DFT results

When a Re–H defect pair (Re<sub>W</sub>–H<sub>i</sub>) in 2H-tungsten(IV) selenide [P6<sub>3</sub>/mmc] (2H polytype, at the measured lattice, charge 0, atom: Se with 2 W at 2.52 to 2.58 Å and 1 Re at 2.58 Å, 2.5 Å from the defect) is calculated with r2SCAN ΔSCF (remark: such values missed their lab check, which had only other elements), the Se 3d binding energy shift with respect to the pristine bulk is -0.11 eV, the Se 3d BE shift due to initial-state effects, relative to the perfect lattice is -0.02 eV and the core-hole screening component of the selenium 3d XPS chemical shift vs. the defect-free crystal is -0.09 eV.

We ran HSE06 ΔSCF on HSE06+D3(BJ) geometries on a Se atom (bonded to 3 W at 2.49 to 2.50 Å; 3.5 Å from the defect's centre; 1.4 Å into the monolayer WSe2 from the other interface) at a Se vacancy (charge 0; 1.6 Å into the monolayer WSe2 from the interface) in a stack of amorphous HfO2 on monolayer WSe2 (remark: atoms' shifts narrowly missed their lab check; one small model of the interface) and found that its Se 3d core-level binding-energy shift relative to the mean line inside the defect-free monolayer WSe<sub>2</sub> is -0.14 eV.

We ran r2SCAN ΔSCF on an Al–vacancy defect pair (Al<sub>Zn</sub>–V<sub>Zn</sub>) in sphalerite zinc(II) selenide (charge -1, atom: Se with 1 Al at 2.35 Å and 2 Zn at 2.44 Å, 2.4 Å from the defect) (remark: such values missed their lab check, which had only other elements) and found that its Se 3d binding energy shift with respect to the pristine bulk is -0.55 eV, its Se 3d BE shift due to initial-state effects, relative to the perfect lattice is -0.65 eV and its core-hole screening component of the selenium 3d XPS chemical shift vs. the defect-free crystal is 0.10 eV.